DFT results

CrZn₆Ga₆ (C2/m); MACE-MPA-0 (machine-learned potential); lowest zone-center optical phonon frequency (negative if imaginary) 35.11 cm^-1
AgAuTl₂Te₈ (P1̄); r²SCAN (remark: doubtful: it includes the strain energy of another functional's geometry); E_form -0.02 eV atom⁻¹